DFT results

We ran PET-OMat-S (machine-learned potential) on Ru₃IrGe₄ [R3, No. 146] and found that its C44 is 44.87 GPa, its ν_VRH is 0.349, its longitudinal sound speed in the polycrystalline material is 4.580 km s⁻¹, its transverse sound velocity v_t of the polycrystalline aggregate is 2.208 km s⁻¹ and its Θ_D (elastic) is 300.9 K.